r²SCAN+rVV10 predicts that the etch step (*O)2Si(CH3)2 + H2O(g) → (*O)2Si(CH3)(OH) + CH4(g) (H2O replacing CH3) on SiO2 (amorphous, Si-CH3 coverage 4.1 nm⁻²) (Si site with initial bond lengths Si-O 1.64, 1.65 Å and Si-C 1.84, 1.85 Å, breaking the 1.85 Å bond, 1.45 nm² cell) (remark: not checked against measurements; a better way to the gas may need less; may include the release of crowding strain; one patch of a glass that a learned potential made; one site of one small amorphous model) has a desorption energy of the gaseous product of 0.27 eV.